{"compound": "amorphous In-Ga-Zn oxide (In:Ga:Zn = 1:4:1)", "system": "O atom (bonded to 3 Ga; 3.14 Å from the defect) at interstitial H (charge +1; as a hydroxyl; nearest metals Ga at 2.3 Å, Ga at 2.4 Å, Zn at 2.5 Å, Zn at 2.6 Å and Ga at 3.1 Å)", "method": "HSE06 on r²SCAN geometries", "remark": "such values missed their lab check; a learned potential made the glass", "¹⁷O quadrupole coupling constant (C_Q) [MHz]": 6.10}
{"compound": "amorphous indium gallium oxide with an atomic In:Ga ratio of 2:1", "system": "O atom (bonded to 4 In; 3.20 Å from the defect) at interstitial H (charge -1; as a hydroxyl; nearest metals In at 2.5 Å, In at 2.7 Å, In at 2.7 Å, In at 2.7 Å and In at 2.8 Å)", "method": "HSE06 on r²SCAN geometries", "remark": "such values missed their lab check; a learned potential made the glass; metals trap two of the electrons, and in HSE06 such forms are almost never as stable as charge +1; includes a lasting rearrangement of the glass", "¹⁷O quadrupole coupling constant (C_Q) [MHz]": -3.82}
{"compound": "amorphous indium gallium oxide with an atomic In:Ga ratio of 3:1", "system": "O atom (bonded to 2 In and 1 Ga; to 1 In and 2 Ga without the defect; 2.55 Å from the defect) at interstitial H (charge +1; as a hydroxyl; nearest metals Ga at 2.5 Å, In at 2.5 Å, Ga at 2.7 Å, In at 2.7 Å and Ga at 3.0 Å)", "method": "r2SCAN meta-GGA", "remark": "such values missed their lab check; a learned potential made the glass; includes a lasting rearrangement of the glass", "¹⁷O quadrupole coupling constant (C_Q) [MHz]": 5.31, "quadrupolar asymmetry parameter η_Q": 0.56}
{"compound": "amorphous In-Zn oxide (In:Zn = 2:1)", "system": "O atom (bonded to 3 In and 1 Zn at 2.01 to 2.30 Å), defect-free, quenched sample 4", "method": "HSE06 on r²SCAN geometries", "remark": "such values missed their lab check; a learned potential made the glass", "¹⁷O quadrupole coupling constant (C_Q) [MHz]": 3.20}
{"compound": "amorphous multicomponent oxide with In, Ga and Zn cations in a mole ratio of 2:1:2", "system": "O atom (bonded to 2 In and 2 Zn at 1.98 to 2.27 Å), defect-free, melt-quenched sample 5", "method": "HSE06 on r²SCAN geometries", "remark": "such values missed their lab check; a learned potential made the glass", "¹⁷O quadrupole coupling constant (C_Q) [MHz]": 6.35}
{"compound": "amorphous multicomponent oxide with In, Ga and Zn cations in a mole ratio of 1:3:2", "system": "O atom (bonded to 1 Ga and 3 Zn at 1.89 to 2.13 Å), defect-free, melt-quenched sample 6", "method": "HSE06 on r²SCAN geometries", "remark": "such values missed their lab check; a learned potential made the glass; the sign means little, as η is near 1", "¹⁷O quadrupole coupling constant (C_Q) [MHz]": -2.85}
{"compound": "amorphous multicomponent oxide with In, Ga and Zn cations in a mole ratio of 1:1:2", "system": "O atom (bonded to 2 Ga and 1 Zn at 1.85 to 1.89 Å), defect-free, melt-quenched sample 8", "method": "HSE06 on r²SCAN geometries", "remark": "such values missed their lab check; a learned potential made the glass", "¹⁷O quadrupole coupling constant (C_Q) [MHz]": 5.58}
{"compound": "amorphous gallium zinc oxide with an atomic Ga:Zn ratio of 1:1", "system": "O atom (bonded to 1 Ga and 2 Zn; 2.81 Å from the defect) at an O vacancy holding two H (charge +2; as one H on metal and a hydroxyl; the missing O was bonded to 1 Ga and 2 Zn; nearest metals Ga at 1.7 Å, Zn at 2.1 Å, Zn at 2.1 Å, Zn at 2.9 Å and Zn at 3.8 Å)", "method": "LAK on r²SCAN geometries", "remark": "such values missed their lab check; a learned potential made the glass; the sign means little, as η is near 1", "¹⁷O quadrupole coupling constant (C_Q) [MHz]": -4.25}
{"compound": "amorphous multicomponent oxide with In, Ga and Zn cations in a mole ratio of 2:3:1", "system": "O atom (bonded to 1 In, 2 Ga and 1 Zn at 1.89 to 2.27 Å), defect-free, melt-quenched sample 8", "method": "r2SCAN meta-GGA", "remark": "such values missed their lab check; a learned potential made the glass", "¹⁷O quadrupole coupling constant (C_Q) [MHz]": 3.65, "quadrupolar asymmetry parameter η_Q": 0.73}
{"compound": "amorphous In-Ga-Zn oxide (In:Ga:Zn = 5:1:6)", "system": "O atom (bonded to 1 In, 1 Ga and 1 Zn; to 2 In, 1 Ga and 1 Zn without the defect; 3.43 Å from the defect) at two interstitial H from a split H2 (charge 0; as one H on metal and a hydroxyl; the metals nearest to either H are Zn at 1.7 Å, Zn at 1.8 Å, In at 2.7 Å, Zn at 2.7 Å and Zn at 2.7 Å)", "method": "LAK on r²SCAN geometries", "remark": "such values missed their lab check; a learned potential made the glass", "¹⁷O quadrupole coupling constant (C_Q) [MHz]": 3.44}
{"compound": "amorphous In-Ga-Zn oxide (In:Ga:Zn = 3:1:1)", "system": "O atom (bonded to 4 In; to 3 In without the defect; 3.84 Å from the defect) at interstitial H (charge -1; as a hydroxyl; nearest metals Zn at 2.3 Å, In at 2.4 Å, In at 2.5 Å, In at 3.0 Å and In at 3.2 Å)", "method": "r2SCAN meta-GGA", "remark": "such values missed their lab check; a learned potential made the glass; it may ionize in a larger cell; metals trap two of the electrons, and in HSE06 such forms are almost never as stable as charge +1", "¹⁷O quadrupole coupling constant (C_Q) [MHz]": 3.00, "quadrupolar asymmetry parameter η_Q": 0.44}
{"compound": "amorphous InGaZnO4 quenched at 3 K/ps", "system": "O atom (bonded to 1 Ga and 2 Zn; to 1 Ga and 3 Zn without the defect; 2.63 Å from the defect) at an O vacancy with one H 3.4 Å away (charge -1; as H on metal; the missing O was bonded to 2 Ga and 2 Zn; the metals nearest to the vacant site are Zn at 1.3 Å, Zn at 1.6 Å, Ga at 2.3 Å, In at 2.8 Å and Ga at 3.2 Å)", "method": "HSE06 on r²SCAN geometries", "remark": "such values missed their lab check; a learned potential made the glass; it may ionize in a larger cell; metals trap two of the electrons, and in HSE06 such forms are almost never as stable as charge +1", "¹⁷O quadrupole coupling constant (C_Q) [MHz]": -3.37}
{"compound": "amorphous indium gallium oxide with an atomic In:Ga ratio of 1:1", "system": "O atom (bonded to 2 In and 1 Ga at 1.93 to 2.11 Å), defect-free, melt-quenched sample 7", "method": "r2SCAN meta-GGA", "remark": "such values missed their lab check; a learned potential made the glass", "¹⁷O quadrupole coupling constant (C_Q) [MHz]": 5.06, "quadrupolar asymmetry parameter η_Q": 0.53}
{"compound": "amorphous multicomponent oxide with In, Ga and Zn cations in a mole ratio of 5:1:3", "system": "O atom (bonded to 2 Ga and 2 Zn; 3.05 Å from the defect) at an O vacancy (charge 0; the missing O was bonded to 3 In and 1 Zn; nearest metals Zn at 1.7 Å, In at 2.0 Å, In at 2.2 Å, In at 2.8 Å and Zn at 3.0 Å)", "method": "HSE06 on r²SCAN geometries", "remark": "such values missed their lab check; a learned potential made the glass; it may ionize in a larger cell", "¹⁷O quadrupole coupling constant (C_Q) [MHz]": 1.94}
{"compound": "amorphous Ga2O3", "system": "O atom (bonded to 3 Ga; 2.31 Å from the defect) at an O vacancy holding one H (charge +1; as H on metal; the missing O was bonded to 3 Ga; nearest metals Ga at 1.9 Å, Ga at 2.2 Å, Ga at 2.6 Å, Ga at 2.7 Å and Ga at 2.9 Å)", "method": "r2SCAN meta-GGA", "remark": "such values missed their lab check; a learned potential made the glass", "¹⁷O quadrupole coupling constant (C_Q) [MHz]": 5.14, "quadrupolar asymmetry parameter η_Q": 0.46}
{"compound": "amorphous form of In2O3", "system": "O atom (bonded to 3 In; 3.00 Å from the defect) at an O vacancy (charge 0; the missing O was bonded to 3 In; nearest metals In at 1.8 Å, In at 2.0 Å, In at 2.6 Å, In at 3.5 Å and In at 3.8 Å)", "method": "LAK on r²SCAN geometries", "remark": "such values missed their lab check; a learned potential made the glass; the structure isn't a minimum in HSE06", "¹⁷O quadrupole coupling constant (C_Q) [MHz]": 4.99}
{"compound": "amorphous gallium zinc oxide with an atomic Ga:Zn ratio of 1:2", "system": "O atom (bonded to 1 Ga and 3 Zn at 1.92 to 2.09 Å), defect-free, melt-quenched sample 3", "method": "HSE06 on r²SCAN geometries", "remark": "such values missed their lab check; a learned potential made the glass", "¹⁷O quadrupole coupling constant (C_Q) [MHz]": -3.82}
{"compound": "amorphous gallium zinc oxide with an atomic Ga:Zn ratio of 1:5", "system": "O atom (bonded to 4 Zn at 1.94 to 2.12 Å), defect-free, melt-quenched sample 7", "method": "HSE06 on r²SCAN geometries", "remark": "such values missed their lab check; a learned potential made the glass", "¹⁷O quadrupole coupling constant (C_Q) [MHz]": -2.46}
{"compound": "amorphous multicomponent oxide with In, Ga and Zn cations in a mole ratio of 4:1:1", "system": "O atom (bonded to 2 In and 1 Ga; to 1 In and 2 Ga without the defect; 3.10 Å from the defect) at interstitial H (charge -1; as H on metal; nearest metals In at 1.8 Å, In at 2.1 Å, Zn at 3.0 Å, In at 3.1 Å and In at 3.4 Å)", "method": "r2SCAN meta-GGA", "remark": "such values missed their lab check; a learned potential made the glass; usually not the lowest form at this charge", "¹⁷O quadrupole coupling constant (C_Q) [MHz]": 3.74, "quadrupolar asymmetry parameter η_Q": 0.52}
{"compound": "amorphous indium zinc oxide with an atomic In:Zn ratio of 1:3", "system": "O atom (bonded to 4 Zn; 3.04 Å from the defect) at interstitial H (charge -1; as H on metal; nearest metals Zn at 1.6 Å, Zn at 1.9 Å, In at 2.2 Å, Zn at 3.0 Å and Zn at 3.1 Å)", "method": "HSE06 on r²SCAN geometries", "remark": "such values missed their lab check; a learned potential made the glass; usually not the lowest form at this charge", "¹⁷O quadrupole coupling constant (C_Q) [MHz]": 2.32}
{"compound": "amorphous indium zinc oxide with an atomic In:Zn ratio of 1:5", "system": "O atom (bonded to 1 In and 3 Zn; 3.03 Å from the defect) at an O vacancy (charge 0; the missing O was bonded to 2 In and 2 Zn; nearest metals In at 1.2 Å, Zn at 2.0 Å, In at 2.5 Å, Zn at 2.7 Å and Zn at 3.6 Å)", "method": "HSE06 on r²SCAN geometries", "remark": "such values missed their lab check; a learned potential made the glass", "¹⁷O quadrupole coupling constant (C_Q) [MHz]": 2.12}
{"compound": "amorphous indium gallium oxide with an atomic In:Ga ratio of 1:2", "system": "O atom (bonded to 3 In and 1 Ga; 3.73 Å from the defect) at an O vacancy (charge +2; the missing O was bonded to 2 In and 2 Ga; nearest metals In at 2.0 Å, Ga at 2.3 Å, Ga at 2.4 Å, In at 2.5 Å and In at 3.5 Å)", "method": "HSE06 on r²SCAN geometries", "remark": "such values missed their lab check; a learned potential made the glass; the sign means little, as η is near 1", "¹⁷O quadrupole coupling constant (C_Q) [MHz]": -2.17}
{"compound": "amorphous indium zinc oxide with an atomic In:Zn ratio of 5:1", "system": "O atom (bonded to 3 In and 1 Zn; 2.59 Å from the defect) at an O vacancy (charge 0; the missing O was bonded to 2 In and 1 Zn; nearest metals Zn at 1.7 Å, In at 2.1 Å, In at 2.5 Å, Zn at 2.7 Å and In at 3.0 Å)", "method": "HSE06 on r²SCAN geometries", "remark": "such values missed their lab check; a learned potential made the glass; it may ionize in a larger cell", "¹⁷O quadrupole coupling constant (C_Q) [MHz]": -1.44}
{"compound": "amorphous indium gallium oxide with an atomic In:Ga ratio of 1:5", "system": "O atom (bonded to 1 In and 2 Ga at 1.84 to 2.25 Å), defect-free, melt-quenched sample 5", "method": "r2SCAN meta-GGA", "remark": "such values missed their lab check; a learned potential made the glass", "¹⁷O quadrupole coupling constant (C_Q) [MHz]": 5.72, "quadrupolar asymmetry parameter η_Q": 0.52}
{"compound": "amorphous multicomponent oxide with In, Ga and Zn cations in a mole ratio of 1:3:6", "system": "O atom (bonded to 1 Ga and 2 Zn at 1.87 to 2.01 Å), defect-free, melt-quenched sample 5", "method": "HSE06 on r²SCAN geometries", "remark": "such values missed their lab check; a learned potential made the glass", "¹⁷O quadrupole coupling constant (C_Q) [MHz]": -5.42}
{"compound": "amorphous multicomponent oxide with In, Ga and Zn cations in a mole ratio of 3:2:1", "system": "O atom (bonded to 3 In; 3.18 Å from the defect) at an O vacancy (charge 0; the missing O was bonded to 2 In, 1 Ga and 1 Zn; nearest metals In at 1.7 Å, Ga at 1.8 Å, Zn at 2.2 Å, In at 2.4 Å and In at 3.4 Å)", "method": "r2SCAN meta-GGA", "remark": "such values missed their lab check; a learned potential made the glass", "¹⁷O quadrupole coupling constant (C_Q) [MHz]": 5.86, "quadrupolar asymmetry parameter η_Q": 0.50}
{"compound": "amorphous multicomponent oxide with In, Ga and Zn cations in a mole ratio of 2:1:3", "system": "O atom (bonded to 2 In, 1 Ga and 1 Zn; 3.39 Å from the defect) at an O vacancy (charge +2; the missing O was bonded to 3 In and 1 Zn; nearest metals In at 2.3 Å, In at 2.3 Å, In at 2.4 Å, Zn at 2.8 Å and Zn at 3.3 Å)", "method": "LAK on r²SCAN geometries", "remark": "such values missed their lab check; a learned potential made the glass", "¹⁷O quadrupole coupling constant (C_Q) [MHz]": -1.11}
{"compound": "amorphous multicomponent oxide with In, Ga and Zn cations in a mole ratio of 1:2:1", "system": "O atom (bonded to 2 In and 2 Zn; 2.84 Å from the defect) at interstitial H (charge +1; as a hydroxyl; nearest metals Zn at 2.3 Å, In at 2.4 Å, Ga at 2.6 Å, In at 2.6 Å and Ga at 2.8 Å)", "method": "LAK on r²SCAN geometries", "remark": "such values missed their lab check; a learned potential made the glass", "¹⁷O quadrupole coupling constant (C_Q) [MHz]": -2.00}
{"compound": "amorphous Ga-Zn oxide (Ga:Zn = 5:1)", "system": "O atom (bonded to 3 Ga; 2.33 Å from the defect) at an O vacancy with one H 2.8 Å away (charge -1; as H on metal; the missing O was bonded to 3 Ga; the metals nearest to the vacant site are Ga at 1.5 Å, Ga at 1.6 Å, Ga at 2.3 Å, Ga at 2.9 Å and Ga at 3.1 Å)", "method": "LAK on r²SCAN geometries", "remark": "such values missed their lab check; a learned potential made the glass; metals trap two of the electrons", "¹⁷O quadrupole coupling constant (C_Q) [MHz]": 5.76}